DFT results

Q: What does r2SCAN+rVV10 give for glassy Si₀.₆₈Ca₀.₂₆Mg₀.₀₆O₁.₆₈ (remark: a learned potential made the glass)?
A: The density (d) is 2.564 g/cc, the modulus of elasticity in tension is 66.423 GPa, the average cation coordination number is 4.551, the mean bond length is 1.907 Å and the ΔE_f is -3.083 eV atom⁻¹.

Q: What does r2SCAN+rVV10 give for glassy Hf₀.₉Y₀.₁O₁.₉₅ (remark: a learned potential made the glass)?
A: The mass per unit volume is 9.25 g/cc.

Task: estimate the r2SCAN+rVV10 result for glassy Se₀.₆₁Sb₀.₂₉Ge₀.₁ (remark: a learned potential made the glass).
Answer: mass per unit volume 4.92 g/cc

Q: What does r2SCAN+rVV10 give for glassy Ge₀.₅₁Ti₀.₄₉Ox (remark: a learned potential made the glass)?
A: The density (d) is 3.841 g/cc, the modulus of elasticity in tension is 71.861 GPa, the average cation coordination number is 4.740, the mean bond length is 1.839 Å and the ΔE_f is -2.466 eV atom⁻¹.

Q: What does r2SCAN+rVV10 give for glassy silicon strontium aluminum oxynitride (Si₀.₅₇Sr₀.₃₅Al₀.₀₈O₀.₈₇₃N₀.₄₉₁) (remark: a learned potential made the glass)?
A: The mass per unit volume is 3.48 g/cc.

Q: What does r2SCAN+rVV10 give for glassy Si₀.₆₄Sr₀.₃₆O₁.₆₄ (remark: a learned potential made the glass)?
A: The density (d) is 3.297 g/cc, the modulus of elasticity in tension is 62.711 GPa, the average cation coordination number is 5.089, the mean bond length is 2.117 Å and the ΔE_f is -3.135 eV atom⁻¹.

Task: estimate the r2SCAN+rVV10 result for glassy Te₀.₇₃Ge₀.₂₇ (remark: a learned potential made the glass).
Answer: mass per unit volume 5.37 g/cc

Q: What does r2SCAN+rVV10 give for glassy Ge₀.₄₄Te₀.₃Sb₀.₂As₀.₀₆ (remark: a learned potential made the glass)?
A: The mass per unit volume is 5.62 g/cc.

Task: estimate the a learned potential result for glassy Si₀.₉₂Mg₀.₀₈O₁.₉₂.
Answer: mass per unit volume 2.236 g/cc, number density (ρ_N) 67.197 atoms/nm³ and average cation coordination number 4.031

Q: What does r2SCAN+rVV10 give for amorphous In19Te81 (remark: a learned potential made the glass)?
A: The mass per unit volume is 5.75 g/cc.

Task: estimate the DFT-r2SCAN result for melt-quenched amorphous Fe₀.₈₂₆B₀.₁₃₃Si₀.₀₃₁Cu₀.₀₁ (remark: a learned potential made the glass).
Answer: mass per unit volume 7.37 g/cc

Task: estimate the r2SCAN+rVV10 result for glassy In₀.₅₇Al₀.₃₅Zn₀.₀₈O₁.₄₆ (remark: a learned potential made the glass).
Answer: density (d) 5.742 g/cc, modulus of elasticity in tension 120.661 GPa, average cation coordination number 5.171, mean bond length 2.043 Å and ΔE_f -2.279 eV atom⁻¹

Task: estimate the r2SCAN+rVV10 result for non-crystalline Si24Zn14.1O62 (remark: a learned potential made the glass).
Answer: mass per unit volume 3.13 g/cc

Task: estimate the r2SCAN+rVV10 result for amorphous Al55Ba35B10 oxide (remark: a learned potential made the glass).
Answer: mass per unit volume 3.97 g/cc

Q: What does r2SCAN+rVV10 give for glassy Zr₀.₅Hf₀.₂₈Nb₀.₂₂O₂.₁₁ (remark: a learned potential made the glass)?
A: The density (d) is 6.374 g/cc, the modulus of elasticity in tension is 122.338 GPa, the average cation coordination number is 6.370, the mean bond length is 2.096 Å and the ΔE_f is -3.478 eV atom⁻¹.

Q: What does DFT-r2SCAN give for melt-quenched amorphous Fe₀.₆₄B₀.₂₅Ge₀.₁₁ (remark: a learned potential made the glass)?
A: The mass per unit volume is 7.29 g/cc.

Task: estimate the r2SCAN+rVV10 result for glassy Hf₀.₃₆Ta₀.₂₉Al₀.₁₈Zr₀.₁₇O₂.₀₆ (remark: a learned potential made the glass).
Answer: density (d) 7.533 g/cc, modulus of elasticity in tension 141.885 GPa, average cation coordination number 5.975, mean bond length 2.037 Å and ΔE_f -3.409 eV atom⁻¹

Q: What does r2SCAN+rVV10 give for amorphous Si77Y23 oxynitride with 52% N (remark: a learned potential made the glass)?
A: The density (d) is 3.473 g/cc, the modulus of elasticity in tension is 151.934 GPa, the average cation coordination number is 4.554, the mean bond length is 1.922 Å and the ΔE_f is -2.139 eV atom⁻¹.

Task: estimate the r2SCAN+rVV10 result for glassy Se₀.₈₄Sb₀.₀₉As₀.₀₇ (remark: a learned potential made the glass).
Answer: mass per unit volume 4.45 g/cc

Q: What does r2SCAN+rVV10 give for glassy aluminum lanthanum yttrium boron oxynitride (Al₀.₄₆La₀.₂₄Y₀.₁₉B₀.₁₁O₀.₇₃₄N₀.₅₁) (remark: a learned potential made the glass)?
A: The density (d) is 4.461 g/cc, the modulus of elasticity in tension is 106.672 GPa, the average cation coordination number is 4.893, the mean bond length is 2.152 Å and the ΔE_f is -2.547 eV atom⁻¹.

Q: What does r2SCAN+rVV10 give for glassy Ta₀.₅₈Al₀.₄₂O₂.₀₈ (remark: a learned potential made the glass)?
A: The density (d) is 6.154 g/cc, the modulus of elasticity in tension is 98.473 GPa, the average cation coordination number is 5.177, the mean bond length is 1.903 Å and the ΔE_f is -3.076 eV atom⁻¹.

Q: What does r2SCAN+rVV10 give for glassy Al₀.₇₃Si₀.₁₆Ti₀.₁₁O₁.₆₄ (remark: a learned potential made the glass)?
A: The mass per unit volume is 3.06 g/cc.

Task: estimate the r2SCAN+rVV10 result for glassy Te₀.₆₆Si₀.₃₄ (remark: a learned potential made the glass).
Answer: density (d) 4.394 g/cc, modulus of elasticity in tension 18.884 GPa, ⟨CN⟩ 2.700, mean bond length 2.540 Å and ΔE_f 0.020 eV atom⁻¹

Task: estimate the r2SCAN+rVV10 result for glassy hafnium zirconium oxide (Zr/(Hf+Zr) = 0.37) (remark: a learned potential made the glass).
Answer: density (d) 7.975 g/cc, modulus of elasticity in tension 153.667 GPa, average cation coordination number 6.415, mean bond length 2.117 Å and ΔE_f -3.704 eV atom⁻¹